PET-OMat-S (machine-learned potential) predicts that Cr2MoCo5 (Cmmm) (remark: doubtful: the cell and its end members may not have kept one structure) has a mixing enthalpy with respect to Cmmm Cr3Co5 and Cmmm Mo3Co5 of 26.96 meV atom⁻¹.
LDA predicts that Li2BrI (Cm) (remark: doubtful: it includes the strain energy of another functional's geometry) has a ΔE_f of -1.7 eV per atom.
r²SCAN gives the neutral H interstitial in Rb2AgCuBr4Cl2 (I4/mmm) (40 atoms/cell) a largest displacement of a host atom of 0.953 Å.
optB88-vdW gives Hf2S (dihafnium sulfide) (P6_3/mmc) a near-Fermi-level density of states (DOS, window half-width ≈ 0.4 eV) of 0.476 states/eV per atom.
HSE06 gives a (010) slab of Cs2TlAs (P2_1/m) (7.5 Å thick film) a surface energy of 0.2 J m⁻².
SevenNet-l3i5+D3(BJ) (machine-learned potential) predicts that an atomically thin sheet of ScOCl (scandium oxide chloride) (Pmmn) (1 layer thick) has a ΔE_f of -3.0 eV per atom.
r2SCAN+SOC gives a (010) slab of Sc7Rh2Se2 (Imm2) (21.0 Å thick film) (remark: doubtful: it includes the strain energy of another functional's geometry) a surface energy of 1.9 J m⁻².
PBEsol+DMFT predicts that Zn substituting for Ge in orthorhombic CuGeO3 (Pmma) (1 in 8) (remark: not the ground state) has a largest screened d-shell local moment in the paramagnetic phase of 0.958 Bohr magnetons and a maximum short-time (τ = 0) d-shell moment of 0.996 Bohr magnetons.
PBEsol predicts that Rh at the Co position (8-fold site) in Co3Cu2Al8 (Cmmm) (on 1 of 6 sublattice sites) has a substitution energy of -1.0 eV.
r²SCAN predicts that a (001) slab of SiSn (P4_322) (7.4 Å thick hydrogen-passivated film) has an electron affinity of 3.6 eV.
PET-OMat-S (machine-learned potential) predicts that Nb8Co (I4/mmm) has an elastic stiffness constant C44 of 22.68 GPa, a highest zone-center phonon frequency of the computed cell of 220.8 1/cm, a Poisson's ratio from the Hill-averaged bulk and shear moduli of 0.412, a polycrystalline longitudinal sound velocity of 5.117 km s⁻¹, a polycrystalline shear wave velocity of 1.976 km s⁻¹ and a Debye temperature derived from elastic moduli of 257.1 K.
r²SCAN gives an atomically thin sheet of Au2BrI (P4_2cm) (number of layers: 4) an orientationally averaged effective hole mass (harmonic average) of 0.421 m0.
r²SCAN predicts that Pb substituting for Ag in Rb2AgBr3 (Pnma) (1 in 8) has a unit cell dimension a of 9.645 Å, a b-axis lattice constant of 4.719 Å, a unit cell dimension c of 18.98 Å, an average bond length at the dopant site (4 nearest neighbors) of 3.117 Å and a relative change in mean atomic volume of 2.168 %.
HISS predicts that a (100) slab of InSn3 (I4/mmm) (7.0 Å thick film) (remark: doubtful: it includes the strain energy of another functional's geometry) has a surface energy of 0.4 J m⁻².
PET-OMat-S (machine-learned potential) predicts that a (110) slab of Fe5PtPd3Ni (P4mm) (5.6 Å thick film) has a surface energy of 2.0 J m⁻².
r²SCAN predicts that a (100) slab of Hf4VN4 (I4/m) (3.4 Å thick film) has a magnetic moment per atom of 0.3 μ_B/atom.